Er-substituted CaTiO3 perovskite (2 Er replacing Ti, 1 O vacancy, 8-f.u. cell), lowest-energy config. found, stress = 0, SG P1, pseudocubic a ≤ b ≤ c; PBEsol on r2SCAN+rVV10 geometries (remark: not checked against measurements); average Born effective charge of Er along the a axis: 4.33 e; average Z*bb(Er): 4.42 e; Born effective charge along c averaged over all Er ions: 4.65 e; average Born effective charge of O along the a axis: -2.71 e; average Z*bb(O): -2.66 e; Born effective charge along c averaged over all O ions: -2.52 e